compound, case, functional, remark, effective correlation energy U_eff [eV]
interstitially incorporated O2 molecule in amorphous InGaZnO4 prepared by melt quenching at 3 K/ps, "site bordering a void, geometry at charge 0: spin-triplet O2, both O atoms without metal bonds", DD-PBE0, "a learned potential made the glass; not checked against measurements, and a related check on crystals missed; one site in one model", 0.26